Computed values

According to r²SCAN+D4, RbLi₂PSe₃S in Cm, monoclinic has a static permittivity of 7.3.
At the DFT-r2SCAN level, AlGa₃Zn₂O₈ in R3̄m, rhombohedral shows a static permittivity of 10.1.
At the DFT-PBEsol level, Hf₃Ba₄O₁₀ in I4/mmm, tetragonal (at 2 GPa) shows a static permittivity of 36.2.
According to DFT-PBEsol, CaGeO₃ (calcium metagermanate) in Pm3̄m, cubic (in the unit cell of CaSiO₃) has a static permittivity of 20.6. In experiments on CaGeO3 (perovskite, Pnma), the static permittivity is 25 (approximate, decompressed high-pressure phase, infrared reflectivity).
At the DFT-PBEsol level, Sc₃Cu₃SiSe₈ in P4̄, tetragonal (remark: doubtful) shows a static permittivity of 11.4.
According to DFT-PBEsol, AlCdCuS₃ in Cm, monoclinic (remark: doubtful) has a static permittivity of 9.8.
At the DFT-PBEsol level, BaCsF₃ in R3c, rhombohedral shows a static permittivity of 9.4.
At the DFT-PBEsol level, BiKTe₂ in R3m, rhombohedral (at 3 GPa) shows a static permittivity of 24.8.
At the DFT-r2SCAN level, 2H-CuScO₂ (uniaxial strain ε = -1% along [11̄00]) shows a static permittivity of 12.3.
At the DFT-r2SCAN level, delafossite CuGaO2 in R-3m shows a static permittivity of 9.8.
According to DFT-r2SCAN, KAsF₄ in C2, monoclinic ((001) biaxial strain, ε_∥ = +1.5%, ε_⊥ = 0) has a static permittivity of 6.3.
According to DFT-PBEsol, AlIn₂P₂As in P3m1, trigonal (remark: doubtful) has a static permittivity of 13.3.